formula; symmetry; case; method; remark; indium-115 quadrupole coupling constant eQV_zz/h [MHz]; spin-up minus spin-down electron count in the atom's Voronoi cell [electrons]
bixbyite In2O3; Ia-3; Hf on In's site next to Zn on In's site, charge +1, spin 1/2, on the In site with 6 O at a mean 2.19 Å and the In site with 6 O at a mean 2.19 Å, about C1 symmetry, nucleus: In with 6 O at 2.12 to 2.43 Å, 2.43 Å from the atom with the most spin; r2SCAN on HSE06 geometries; a lower, rearranged state exists; -103; -0.003